{"formula": "MgZnO2", "sg": "P3m1", "xc": "HSE06 hybrid DFT", "ΔHf [eV per atom]": -2.1}
{"formula": "ScCu4Hg", "sg": "F-43m", "xc": "r2SCAN meta-GGA", "ΔHf [eV per atom]": -0.2}
{"formula": "TiIrZn", "sg": "Pnma", "xc": "r2SCAN meta-GGA", "ΔHf [eV per atom]": -0.6}
{"formula": "Zr4SiC3", "sg": "P6_3/mmc", "xc": "r2SCAN meta-GGA", "ΔHf [eV per atom]": -0.9}